Calculated properties

At the r2SCAN level, ErSi on Si(001), with segregated Ga shows an interface energy of 0.96 J/m².
At the r2SCAN+rVV10 level, PbF2(111) on ThOTe(001) shows a work of separation of 0.55 J/m², a shortest distance across of 2.18 Å and an interface dipole of -0.74 eV.
At the r2SCAN+rVV10 level, Cd(0001) on Al-ended AlB2(0001) (aluminium diboride structure) shows a work of separation of 0.93 J/m², a work of adhesion (at most twice the metal's surface energy) of 0.92 J/m², a contact angle of 0 degrees and a spacing of 2.58 Å.
According to r2SCAN, GexZr1−xO2 (x = 0.7) on a GaN substrate (remark: a learned potential made the glass) has an insulator density of 3.943 g/cm³ and an insulator's optical permittivity of 2.972.
At the r2SCAN+rVV10 level, ThN(100) on P2O5(100) shows a shortest distance across of 2.42 Å and an interface dipole of -2.83 eV.
At the HSE06 with spin–orbit coupling level, CdS0.3125Se0.6875/Al0.875Ga0.125Sb on Al0.875Ga0.125Sb(110) shows a hole barrier from the first layer into the second of -1.281 eV, a calculated first layer's gap of 1.408 eV and a calculated second layer's gap of 1.471 eV.
According to r2SCAN+rVV10 with HSE06 band edges, the Ru(0001)–SrF2(110) interface has an electron barrier of 3.98 eV.
According to r2SCAN+rVV10, Fm-3m NaH(100) on Fm-3m Rb2Se(111) has a work of separation of 0.17 J/m², a shortest distance across of 2.88 Å and an interface dipole of 0.77 eV.